First-principles data

[r2SCAN+rVV10] Zn2AlAsSe2 (No. 44): volume = 22.5 Å³ per atom
[r2SCAN+rVV10] NaPb2BiTe4 (No. 10): lowest optical vibration = -61 cm⁻¹, highest vibration at Γ, with the longitudinal shift = 171 cm⁻¹
[HSE06, on the structure from r2SCAN, of the electrons alone, at long wavelengths] K2Hf(BO3)2 (No. 11): birefringence in HSE06 = 0.160, refractive index in HSE06 = 1.643
[r2SCAN+rVV10 with independent particles and r2SCAN+rVV10's gap] Li4CdP2 (No. 25): electronic permittivity by independent particles = 8.54, spread of the onset of absorption between polarisations = 0.20 eV
[r2SCAN] LuAlF6 (P312) (remark: without LO-TO splitting): highest zone-center phonon = 616 cm⁻¹
[PBEsol] CaRu2As2 (No. 139): phonon-limited resistivity at 300 K = 20.4 μΩ cm
[r2SCAN] LaNi2Sb2 (No. 129): density = 8.19 g/cm³, energy above competing phases = -23 meV/atom, cohesive energy = 4.39 eV/atom, states at Fermi level = 0.42 per eV per atom
[r2SCAN] C2H (No. 164): volume = 6.5 Å³ per atom